Calculated properties

A (100) film of Co2PtSi2 (about 13 Å thick (on the ordered crystal's own axes), with Ru for the outermost Co) was studied in GGA-PBEsol, where its density of states within about 0.2 eV of the Fermi level equals 0.659 states/eV per atom.
Within HISS, Sn4AuIr (P4/mmm) is found to have a density of states within about 0.2 eV of the Fermi level of 0.287 states/eV per atom.